Calculated properties

r2SCAN run on amorphous Se-As (47 at.% As, balance Se) (remark: a learned potential made the glass) finished: εs = 10.9
r2SCAN with HSE06's shift run on amorphous Te-S-Ga (25 at.% S and 22 at.% Ga, balance Te) (remark: a learned potential made the glass) finished: refractive index at a wavelength of 1550 nm = 3.563
r2SCAN run on amorphous SiC0.37 (mass density 2.199 g cm⁻³) (remark: a learned potential made the glass) finished: εs = 14.0
r2SCAN with HSE06's shift run on amorphous SiC0.457N1.4 (mass density 2.818 g cm⁻³) (remark: a learned potential made the glass; this method failed a lab check: refractive index) finished: refractive index at a wavelength of 633 nm = 2.244
r2SCAN with HSE06's shift run on amorphous ITZO (Sn:In:Zn = 80:12:8) (remark: a learned potential made the glass) finished: theoretical Tauc band gap = 2.21 eV, refractive index at a wavelength of 633 nm = 2.080
r2SCAN run on non-crystalline 25.8B2O3·50.3SiO2·23.9TiO2 (remark: a learned potential made the glass) finished: εs = 5.23
r2SCAN with HSE06's shift run on amorphous Se-Ge (27 at.% Ge, balance Se) (remark: a learned potential made the glass) finished: refractive index at a wavelength of 1550 nm = 2.395
r2SCAN with HSE06's shift run on amorphous Se-Ge-Sb (28 at.% Ge and 17 at.% Sb, balance Se) (remark: a learned potential made the glass) finished: refractive index at a wavelength of 1550 nm = 3.277
r2SCAN+rVV10 run on amorphous Si-Ca-O (cation ratio Si:Ca = 85:15) (remark: a learned potential made the glass) finished: density (d) = 2.383 g/cm^3, modulus of elasticity = 65.7 GPa, average cation coordination = 4.25, mean bond distance = 1.785 Å, formation energy = -3.03 eV atom⁻¹
r2SCAN with HSE06's shift run on amorphous hafnium aluminum scandium yttrium oxide (Hf0.4Al0.3Sc0.17Y0.13O1.7) (remark: a learned potential made the glass) finished: theoretical Tauc band gap = 5.68 eV, refractive index at a wavelength of 633 nm = 1.973
r2SCAN+rVV10 run on amorphous zirconium scandium aluminum niobium oxide (Zr0.66Sc0.22Al0.06Nb0.06O1.89) (remark: a learned potential made the glass) finished: density (d) = 5.084 g/cm^3, modulus of elasticity = 142 GPa, average cation coordination = 6.33, mean bond distance = 2.109 Å, formation energy = -3.62 eV atom⁻¹
r2SCAN+rVV10 run on amorphous silicon germanium aluminum oxide (Si0.71Ge0.21Al0.08O1.96) (remark: a learned potential made the glass) finished: density (d) = 2.606 g/cm^3, modulus of elasticity = 66.1 GPa, average cation coordination = 4.00, mean bond distance = 1.656 Å, formation energy = -2.70 eV atom⁻¹
r2SCAN with HSE06's shift run on amorphous Se-As-Ge (33 at.% As and 6 at.% Ge, balance Se) (remark: a learned potential made the glass) finished: refractive index at a wavelength of 1550 nm = 2.733
r2SCAN with HSE06's shift run on amorphous Te-Se-Sb-Ge (24 at.% Se, 15 at.% Sb and 13 at.% Ge, balance Te) (remark: a learned potential made the glass; this method failed a lab check: Tauc gap, between like materials) finished: theoretical Tauc band gap = 0.839 eV
r2SCAN+rVV10 run on amorphous Zr36Si35Hf23Ti6 oxide (remark: a learned potential made the glass) finished: density (d) = 5.048 g/cm^3, modulus of elasticity = 105 GPa, average cation coordination = 5.38, mean bond distance = 1.975 Å, formation energy = -3.37 eV atom⁻¹
r2SCAN with HSE06's shift run on amorphous AsTe9 (remark: a learned potential made the glass) finished: refractive index at a wavelength of 1550 nm = 4.922
r2SCAN with HSE06's shift run on amorphous indium silicon oxide (In0.73Si0.27O1.635) (remark: a learned potential made the glass) finished: refractive index at a wavelength of 633 nm = 1.941
r2SCAN with HSE06's shift run on amorphous Ge38Se40Te22 (remark: a learned potential made the glass) finished: refractive index at a wavelength of 1550 nm = 3.250
r2SCAN run on amorphous BMgSiON (25.6 at.% B, 9.4 at.% Mg, 7.7 at.% Si, 45.9 at.% O and 11.5 at.% N) (remark: a learned potential made the glass) finished: εs = 5.73
r2SCAN run on amorphous silicon aluminum oxide (Si0.72Al0.28O1.86) (remark: a learned potential made the glass) finished: formation energy = -2.948 eV atom⁻¹
r2SCAN with HSE06's shift run on amorphous Si66H28N6 at 2.152 g/cm³ (remark: a learned potential made the glass; this method failed a lab check: refractive index) finished: refractive index at a wavelength of 633 nm = 3.358
a learned potential run on amorphous Si84Sr16 oxide finished: mass per unit volume = 2.589 g/cm^3, atomic density = 66.05 atoms/nm³, mean coordination of the cations = 4.41
r2SCAN run on amorphous silicon aluminum calcium oxide (Si0.62Al0.22Ca0.16O1.73) (remark: a learned potential made the glass) finished: εs = 6.21
r2SCAN run on amorphous hafnium strontium aluminum oxide (Hf0.63Sr0.27Al0.1O1.68) (remark: a learned potential made the glass) finished: εs = 14.8
r2SCAN run on amorphous aluminum silicon oxide (Al0.66Si0.34O1.67) (remark: a learned potential made the glass) finished: formation energy = -3.041 eV atom⁻¹
a learned potential run on amorphous SiTaON (19.2 at.% Si, 15.7 at.% Ta, 39.7 at.% O and 25.4 at.% N) finished: mass per unit volume = 5.153 g/cm^3, atomic density = 70.91 atoms/nm³, mean coordination of the cations = 4.513
r2SCAN run on amorphous IZO (Zn:In = 73:27) (remark: a learned potential made the glass) finished: εs = 13.5
r2SCAN+rVV10 run on amorphous C80Si20 at 3.101 g/cm³ (remark: a learned potential made the glass) finished: modulus of elasticity = 427 GPa, average CN = 3.76, mean bond distance = 1.680 Å, formation energy = 0.595 eV atom⁻¹, p = 11 GPa
r2SCAN run on amorphous silicon boron lanthanum zinc oxide (Si0.66B0.21La0.07Zn0.06O1.8) (remark: a learned potential made the glass) finished: εs = 5.02
r2SCAN run on amorphous Al-Zr-O (cation ratio Al:Zr = 77:23) (remark: a learned potential made the glass) finished: εs = 12.8
r2SCAN run on amorphous Si71P23Al6 oxide (remark: a learned potential made the glass) finished: εs = 4.16
r2SCAN with HSE06's shift run on non-crystalline 59.1HfO2·13.6Al2O3·27.3ZrO2 (remark: a learned potential made the glass) finished: theoretical Tauc band gap = 5.33 eV, refractive index at a wavelength of 633 nm = 2.045